Computed values

## BaLaRu2Ge2 (barium lanthanum ruthenium germanide) (P4mm, tetragonal)
vdW-DF-C09 results
average DOS within approximately ±0.2 eV of the Fermi level: 0.725 states/eV per atom

## Ba1 Ge1 Ir1 O6 (P312, trigonal)
r²SCAN results
remark: not the ground state
net magnetic moment μ: 0.3 μB/atom